Calculations on RbNbI6 (R-3) with TASK (remark: doubtful) yield a hole effective mass (harmonic mean over directions) of 0.620 m_e. With DFT (r2SCAN), we obtain for ordered In0.75Ga0.25P (R3m) a lattice parameter a of 4.096 Å and a c-axis length of 80.52 Å. Calculations on CaNiAl(010) surface (Pbcm) (3.7-Å-thick slab) with DFT-LDA (remark: doubtful: it includes the strain energy of another functional's geometry) yield a surface energy of 1.47 J/m^2. With DFT (PBEsol), we obtain for Zn-site Ga (site 1 of 3) in ordered Mg1.5Zn1.5La (R3m) (substitution level 1/12) a substitution energy E_sub of -0.41 eV. With DFT (r2SCAN), we obtain for Eu2BiSb2 (Immm) a calculated band gap Eg of 0.00 eV. Calculations on Nb-site Ta in Nb3Ru (Pm-3n) (substitution level 1/24) with DFT (r2SCAN) yield a substitution energy E_sub of -0.09 eV. Calculations on CsClF6 (R-3m) with DFT (PBEsol) yield an average volume per atom of 18.1 Å³/atom. Calculations on Cu-site Au in W2CoPt4Cu (Pmmm) (substitution level 1/4) with DFT (r2SCAN) yield a DOS within ~0.4 eV of EF of 0.994 states/eV per atom, a net spin magnetic moment per cell of 0.000 Bohr magnetons and a highest spin moment of any atom of 1.970 Bohr magnetons. With rVV10, we obtain for Ti3Rh (Cmcm) a DOS within ~0.2 eV of EF of 1.012 states/eV per atom. With DFT (r2SCAN), we obtain for the (010) surface of YNbN2 (Pnma) (6.5 Å film) a surface energy of 2.09 J/m^2. Calculations on Ti3NbC2N2 (R3m) with hybrid DFT (HSE06) yield a DOS within ~0.2 eV of EF of 0.302 states/eV per atom. With HSE12s, we obtain for TiNb3C2P2(11-20) surface (P3m1) (8.1-Å-thick slab) (remark: doubtful: it includes the strain energy of another functional's geometry) a surface energy of 2.78 J/m^2.